With r2SCAN with half a core hole, we obtain for the O atom (of those within 4 Å) whose 1s level changes most at an O vacancy (charge 0) in amorphous InGaZnO_x (In/Ga/Zn molar ratio 3/1/1) (remark: such values missed their lab check; a learned potential made the glass; some sites may ionize in a larger cell; some sites aren't minima in HSE06; some sites include a lasting rearrangement of the glass) a SD (1σ) of the shift in O K-edge XANES centroid energy over 31 sites of 0.23 eV, an O K-edge absorption centroid shift relative to the same atom without the defect, averaged over the 3 sites coordinated by 2 In and 1 Ga of -0.04 eV, a mean change in the first moment of the O K-edge absorption spectrum of each atom on introducing the defect, over the 3 O atoms bonded to 2 In, 1 Ga and 1 Zn of -0.23 eV, a site-matched ΔE_c of the O K edge relative to the pristine host, averaged over 6 sites bonded to 3 In of -0.24 eV, an O K-edge absorption centroid shift relative to the same atom without the defect, averaged over the 4 sites coordinated by 3 In and 1 Ga of -0.36 eV and a mean change in the first moment of the O K-edge absorption spectrum of each atom on introducing the defect, over the 3 O atoms bonded to 1 In, 1 Ga and 2 Zn of -0.10 eV.
With LAK with a full core hole on r2SCAN geometries, we obtain for the O atom (of those within 4 Å) whose 1s level changes most at an O vacancy (charge 0) in amorphous InGaZnO4 (cooled at 270 K/ps) (remark: such values missed their lab check; a learned potential made the glass; some sites may ionize in a larger cell; some sites aren't minima in HSE06; some sites include a lasting rearrangement of the glass) a SD (1σ) of the shift in O K-edge XANES centroid energy over 32 sites of 0.20 eV, an O K-edge absorption centroid shift relative to the same atom without the defect, averaged over the 3 sites coordinated by 2 Ga and 1 Zn of 0.13 eV, a mean change in the first moment of the O K-edge absorption spectrum of each atom on introducing the defect, over the 3 O atoms bonded to 2 In, 1 Ga and 1 Zn of 0.02 eV, an O K-edge absorption centroid shift relative to the same atom without the defect, averaged over the 3 sites coordinated by 2 In and 2 Zn of 0.00 eV, a site-matched ΔE_c of the O K edge relative to the pristine host, averaged over 4 sites bonded to 3 In of -0.05 eV and a mean change in the first moment of the O K-edge absorption spectrum of each atom on introducing the defect, over the 3 O atoms bonded to 1 In, 1 Ga and 1 Zn of -0.07 eV.